PET-OMAD-S+D3(BJ) (machine-learned potential) gives AlAsS4 (space group I-4) (remark: doubtful: it relaxed to a cell whose proportions differ from the given one's by over 8%) a cell volume per atom of 21 Å^3/atom.
HSEsol gives GaIn2Zr3 (space group P4/mmm) a computed E_gap of 0.0 eV.
HSE06 predicts that Al6Cu (space group C2/m) has a D(E) averaged from about 0.2 eV below to about 0.2 eV above EF of 0.336 states/eV per atom.
r2SCAN+rVV10 gives Ge2SSe3Sn2 (space group Pm) (+1% biaxial strain in the (001) plane) a softest optical mode frequency at q = 0 (negative if unstable) of 37.03 cm⁻¹.